DFT results

tetragonal Pb2SeTe in P4/nmm, #129, neutral Pb antisite on the Se site (Pb_Se), cell size N_atoms = 32 by DFT-LDA (remark: doubtful) → total magnetic moment per cell 0.042 Bohr magnetons, maximum site-projected spin moment 0.019 Bohr magnetons
rhombohedral La6Ir2CoAu in R3, #146, substitutional Pd on the Au site (Pd_Au), substituted fraction x = 1/4 by HSE06 hybrid DFT → ΔE_sub -0.40 eV
rhombohedral Rh2Cu2Zn3 in R-3m, #166 by HSE06 hybrid DFT → mean density of states in a window of roughly ±0.4 eV centred on EF 0.337 states/eV per atom, Hill shear modulus 44.03 GPa, Young's modulus E in the Hill approximation 120.0 GPa, C11 252.3 GPa, C12 108.0 GPa, C13 88.77 GPa
hexagonal Zr5Sn3C in P63/mcm, #193, neutral vacant Zr site (Va_Zr) (17-fold site), cell size N_atoms = 36 by HSE06 hybrid DFT (remark: doubtful: the average over energy may be far from the value at the Fermi level itself, and can even change the other way) → mean density of states in a window of roughly ±0.4 eV centred on EF 0.454 states/eV per atom
rhombohedral BaCu4As2 in R-3m, #166, substitutional S on the As site (S_As), substituted fraction x = 1/8 by BEEF-vdW → mean density of states in a window of roughly ±0.4 eV centred on EF 0.262 states/eV per atom
monoclinic Ni5Cu3In4 in P2/m, #10, neutral vacant Cu site (Va_Cu) (next to 2 Cu, 4 In and 6 Ni), 24-atom supercell, referenced to the pure elements by r2SCAN meta-GGA → defect formation energy 0.95 eV
tetragonal MgV2Ir3 in P4/mmm, #123 by DFT (PBEsol) → C33 284.1 GPa, C44 131.4 GPa, Voigt-Reuss-Hill Poisson ratio ν_VRH 0.287, polycrystalline P-wave velocity 5.083 km s⁻¹, S-wave velocity of the polycrystalline material 2.776 km s⁻¹, Debye temperature (elastic) 382.6 K
tetragonal Co2PtNi in I4/mmm, #139, (100) face, thickness t = 5.4 Å by HSE12s (remark: doubtful: the cells may be in different spin or electronic states, so their differences needn't come from the stated change) → mean density of states in a window of roughly ±0.2 eV centred on EF 0.275 states/eV per atom, spin polarization P close to the Fermi level -22.87 %, maximum site-projected spin moment 2.625 Bohr magnetons
orthorhombic InAlS2Se in Cmc21, #36, nanosheet, 2-layer by HSE06+D3 → mean nearest-neighbor separation 2.331 Å, vertical distance between the top and bottom atoms 17.37 Å, average layer spacing d_avg 9.981 Å
orthorhombic chromium antimony trisulfide in Pnma, #62, (001) face, thickness t = 18.8 Å by DFT-LDA (remark: doubtful: it includes the strain energy of another functional's geometry) → surface energy γ 0.30 J m-2
Mg4Au2Sn in R-3m, Pb substituting for Sn, 1 in 4 by r2SCAN+SOC → mean density of states in a window of roughly ±0.4 eV centred on EF 0.309 states/eV per atom
monoclinic Y3GeTe2 in C2/m, #12, substitutional Cl on the Te site (Cl_Te) (site 1 of 3), substituted fraction x = 1/12 by r2SCAN meta-GGA → length of lattice vector a 7.399 Å, lattice parameter b 12.81 Å, cell parameter along the c axis 7.490 Å, doped-site bond distance d_avg, averaged over the 6 nearest neighbours 3.056 Å, ΔV/V (per-atom volumes) -1.196 %
ScInS3, neutral vacant Sc site (Va_Sc) in a sheet, cell size N_atoms = 20 by r2SCAN meta-GGA (remark: doubtful: the cell, or its vacuum, may be too small for this result) → maximum site-projected spin moment 0.375 Bohr magnetons
tetragonal ZrMoCr2C2 in P4mm, #99 by DFT (PBEsol) → C33 505.0 GPa, C44 120.9 GPa, Voigt-Reuss-Hill Poisson ratio ν_VRH 0.264, polycrystalline P-wave velocity 7.766 km s⁻¹, S-wave velocity of the polycrystalline material 4.396 km s⁻¹, Debye temperature (elastic) 643.9 K
monoclinic Y6SiTe3S2 in C2/m, #12, (100) face, thickness t = 10.0 Å by DFT (PBEsol) → mean density of states in a window of roughly ±0.2 eV centred on EF 0.667 states/eV per atom
monoclinic Rb2MoO2S2 in C2/c, #15, substitutional Nb on the Mo site (Nb_Mo), substituted fraction x = 1/4 by DFT (PBEsol) → theoretical largest energy gap near the Fermi level 1.800 eV, theoretical energy separation between the highest filled and lowest empty states 0.164 eV
orthorhombic GaAl2P3 in Pmm2, #25, substitutional Cd on the Al site (Cd_Al) (site 2 of 3), substituted fraction x = 1/8 by r2SCAN meta-GGA → length of lattice vector a 3.871 Å, lattice parameter b 11.64 Å, cell parameter along the c axis 5.528 Å, doped-site bond distance d_avg, averaged over the 4 nearest neighbours 2.533 Å, ΔV/V (per-atom volumes) 1.720 %
monoclinic Sc5GeSe5 in C2/m, #12 by SG4 → theoretical band gap 0.00 eV
orthorhombic LaNi2Al5 in Immm, #71, substitutional Cu on the Ni site (Cu_Ni), substituted fraction x = 1/8 by r2SCAN meta-GGA → ΔE_sub 0.81 eV
cubic ZrPd2Sn in Fm-3m, #225 by HSE06 hybrid DFT → mean density of states in a window of roughly ±0.4 eV centred on EF 0.318 states/eV per atom
hexagonal YbZnSn in P63mc, #186 by MACE-MPA-0 (machine-learned potential) → E_form -0.58 eV/atom
monoclinic La6CuSe5 in C2/m, #12, neutral vacant La site (Va_La) (site 2 of 2), 36-atom supercell, referenced to the pure elements by SevenNet-l3i5 (machine-learned potential) → defect formation energy 2.08 eV
tetragonal RhCo in P4mm, #99, (110) face, thickness t = 3.7 Å by HSE06 hybrid DFT (remark: doubtful: it includes the strain energy of another functional's geometry) → surface energy γ 1.84 J m-2
EuCl2 in Pnma, (010) surface, 6.6 Å film by HSE06 hybrid DFT → conduction band minimum below the vacuum level 2.41 eV